Simulation summary

Formula & Case & Functional & Remark & Reactive adsorption energy relative to the gas-phase molecule (negative = exothermic) [eV] \\
\hline
CO₂ adsorbed on the α-cristobalite SiO₂ (101) surface with 2.4 OSiMe3 nm⁻² and 2.4 OH nm⁻² & coverage 0.61 per nm², reacted: C2H3O2 (with CH3 from the surface, on Si) & RPBE-D3//r2SCAN+rVV10 & not checked against measurements; one of several forms of this termination; other products may be lower & -0.74 \\